Calculated properties

- otherwise H-covered Si(001)-2×1, band of the symmetric Ge-H stretch of GeH3 bonded to Ge (2 modes per cell) at the reacting site after the step Ge2H6(g) → GeH3* + GeH3* (at neighbouring atoms of two dimers in one row (bare Ge and bare Ge)), 2.4 nm² cell: PBEsol (remark: the product may have lower forms) mean harmonic wavenumber weighted by IR intensity 2056 cm^-1